DFT results

CH3CH(CH2)CH3 ligand detachment from Sc(CH3CH(CH2)CH3)Cl2* to give ScCl2* and CH3CH(CH2)CH3* on the Al/Sc termination of Al3Sc(111)
functional: optB88-vdW//rev-vdW-DF2
remark: this method puts whole depositions too far uphill
ΔE_rxn (species adsorbed separately): 0.19 eV

hydrogen-terminated silicon (110) surface with one H atom on each topmost Si, reaction PH3 → PH2* + H* (opening one of the surface's Si-Si bonds), 1.25 nm² surface unit cell
functional: ωB97M-V//r²SCAN+rVV10
remark: not checked against measurements
ΔE, separated reactants → adsorbed products: 0.17 eV

a-Si2N2O with mixed termination (1.7 NH2 + 3.4 OH + 3.4 NH per nm²), reaction O-H* + HfCl4 → O-HfCl3* + HCl at a full inhibitor layer of (dimethylamino)trimethylsilane (bound by SiMe3(NMe2) + H* → SiC3H9* + C2H7N; 2.5 per nm²), 1.18 nm² surface unit cell
functional: r²SCAN+rVV10
remark: not checked against measurements; its edge-sharing tetrahedra may be unusually reactive; one patch of a glass that a learned potential made; the slab has a lower form
ΔE_rxn (separated reactants → separated products): 1.03 eV

decomposition of adsorbed TaF2 to adsorbed TaF and adsorbed F on the nitrogen-terminated (10-11) face of ε-TaN
functional: rev-vdW-DF2
remark: this method puts whole depositions too far uphill
ΔE_rxn (species adsorbed separately): -0.15 eV

surface decomposition of Si2H6* to SiH3SiH2* + H* on the Si termination of TaSi2(10-12)
functional: RPBE//rev-vdW-DF2
remark: not checked against measurements; an adsorbate has partly split
ΔE_rxn (species adsorbed separately): -0.35 eV

reaction RuO(dmpd)* → Ru(dmpd)* + O* on Ru(0001), dmpd: 2,4-dimethylpentadienyl
functional: optB88-vdW//rev-vdW-DF2
remark: this method puts whole depositions too far uphill
ΔE_rxn (species adsorbed separately): -0.25 eV

methylated amorphous SiO2 with 2.8 Si-CH3/nm² and 1.4 OH/nm² (model of SiOCH), reaction O-H* + SiMe2(NMe2)2 → O-SiMe2(NMe2)* + HNMe2 (SiMe2(NMe2)2 = bis(dimethylamino)dimethylsilane), 1.45 nm² surface unit cell
functional: optB88-vdW//r²SCAN+rVV10
remark: not checked against measurements; one patch of a glass that a learned potential made; the slab may have a lower form
ΔE, separated reactants → adsorbed products: -1.78 eV
ΔE_rxn (separated reactants → separated products): -1.20 eV
gaseous product desorption energy: 0.57 eV

amorphous WO3 with 4.1 OH per nm² (a model of tungsten's native oxide), carrying the product of O-H* + Ru(EtCp)2 → O-Ru(EtCp)* + EtCpH, reaction Ru(EtCp)* + H2 → RuH* + EtCpH, 1.46 nm² surface unit cell
functional: r²SCAN+rVV10
remark: not checked against measurements; one patch of a glass that a learned potential made; the reference surface relaxed to a lower form
ΔE_rxn (separated reactants → separated products): 2.94 eV

the reaction Ir(CH2CHCH2)(CO)* → Ir(CH2CHCH2)* + CO* on Ir(111)
functional: rev-vdW-DF2
remark: this method puts whole depositions too far uphill
ΔE_rxn (species adsorbed separately): -0.16 eV

cyclopentadiene dehydrogenation (C5H6* → C5H5* + H*) on Al/Rh-terminated RhAl(110)
functional: r²SCAN+rVV10//rev-vdW-DF2
remark: not checked against measurements
ΔE_rxn (species adsorbed separately): 0.06 eV

reaction Ni(Me-amd)2* → Ni(Me-amd)* + Me-amd* on Al/Ni-terminated NiAl(110), Me-amd: N,N'-dimethylacetamidinate
functional: rev-vdW-DF2
remark: this method puts whole depositions too far uphill
ΔE_rxn (species adsorbed separately): -0.01 eV

cyclo[CH2CH2CHCHCH]* decomposition to adsorbed cyclopentadiene and adsorbed atomic hydrogen on Al-terminated Al3Ti(110)
functional: r²SCAN+rVV10//rev-vdW-DF2
remark: not checked against measurements
ΔE_rxn (species adsorbed separately): 0.41 eV

surface reaction SiBrN(CH3)2(a) → SiN(CH3)2(a) + Br(a) on the Si termination of TiSi(210) (unit cell axes b < c < a)
functional: r²SCAN+rVV10//rev-vdW-DF2
remark: not checked against measurements
ΔE_rxn (species adsorbed separately): -0.03 eV

non-crystalline Al2O3, reaction Al-O + CH3OH → Al-OCH3 + H-O of one molecule with one Al-O bond, lowest of all such bonds tested
functional: r²SCAN on r²SCAN+rVV10 geometries
remark: the same calculation in r2SCAN+rVV10 missed its lab check on reaction energies; a learned potential made the glass; the search is unsure in glasses with a metal; the attacked bond doesn't fully break
energy of reaction from the separated gas molecule and glass, negative when energetically favored: 0.37 eV

a-Si3N4 with 4.3 NH2/nm² and 4.3 NH/nm², reaction [C5H7O2]* + Mo(C6H6)2 → [C5H7O2]Mo(C6H6)* + C6H6 at a full inhibitor layer of acetylacetone (enol) (bound by Hacac + NH2* → C5H7O2* + NH3; 3.4 per nm²), less one molecule per cell,, 1.16 nm² surface unit cell
functional: optB88-vdW//r²SCAN+rVV10
remark: not checked against measurements; a structure isn't fully relaxed; its edge-sharing tetrahedra may be unusually reactive; one patch of a glass that a learned potential made; the slab has a lower form
ΔE_rxn (separated reactants → separated products): 0.13 eV

bare TiN(100), reaction RuO4 → RuO3* + O* at a full inhibitor layer of butylphosphonic acid (bound by BuPO3H2 → PC4H10O3* + ½ H2; 5.6 per nm²), less one molecule per cell,, 1.78 nm² cell
functional: r²SCAN+rVV10
remark: not checked against measurements; a surface atom is drawn up, over an unknown barrier; its electronic state is in doubt
ΔE, separated reactants → adsorbed products: -3.94 eV

Al(CH3)I* -> Al(CH3)* + I* on γ-TiAl(110) with Al termination
functional: rev-vdW-DF2
remark: this method puts whole depositions too far uphill
ΔE_rxn (species adsorbed separately): -0.01 eV

Cl atom transfer from adsorbed SiCl2OCH(CH3)2 to the Si-terminated C54-TiSi2(111) surface, leaving SiClOCH(CH3)2*
functional: rev-vdW-DF2
remark: not checked against measurements
ΔE_rxn (species adsorbed separately): 0.33 eV

the reaction Rh(CH2CHCH2)(CO)2* + O* → Rh(CH2CHCH)(CO)2* + OH* on Rh(211)
functional: rev-vdW-DF2
remark: this method puts whole depositions too far uphill
ΔE_rxn (species adsorbed separately): -0.23 eV

Cl/Ge(001)-(2×1), Cl-covered everywhere but the reaction site, reaction H* + H* → H2(g) (recombinative desorption) at the two atoms of one dimer (Ge-H and Ge-H), surface cell area 2.56 nm²
functional: HSE06-D3(BJ)//r²SCAN+rVV10
remark: not checked against measurements
reaction energy with products at infinite separation: 1.39 eV
ΔE(ads. products), pre-desorption reaction energy: 1.23 eV
ΔE_des of the gaseous product: 0.16 eV

HfO2 (amorphous, bare surface), reaction MoO2Cl2 → MoO2Cl* + Cl* (dissociative adsorption), 1.19 nm² surface cell
functional: rev-vdW-DF2//r²SCAN+rVV10
remark: not checked against measurements; one patch of a glass that a learned potential made
E_rxn of the product vs. separated reactants: -2.44 eV
reaction energy (from the separated reactants to the product, at the best site found): -3.29 eV

borosilicate glass with an atomic ratio B:Si = 4:15 (modeled as Si30B8O72), reaction B-O + HF → B-F + H-O of one molecule with one B-O bond, B–O scission at a site chosen as representative, 1.36 Å bond, target B bound to 3 O, leaving-group O shared by 1 B and 1 Si with a bridging angle of 143°
functional: r²SCAN on r²SCAN+rVV10 geometries
remark: the same calculation in r2SCAN+rVV10 missed its lab check on reaction energies; the glass is a bond-switching model
energy of reaction from the separated gas molecule and glass, negative when energetically favored: -0.19 eV

Al(C2H5)3 + RuF5 → Al(C2H5)3F + RuF4 reaction with all species adsorbed on Al-terminated RuAl(100)
functional: RPBE//rev-vdW-DF2
remark: this method puts whole depositions too far uphill
ΔE_rxn (species adsorbed separately): -2.12 eV

formation of MoO(NH)Cl2* and OH* from MoO(NH)(OH)Cl2* on the Mo/N-terminated (001) facet of β-phase Mo2N
functional: optB88-vdW//rev-vdW-DF2
remark: this method puts whole depositions too far uphill
ΔE_rxn (species adsorbed separately): -0.34 eV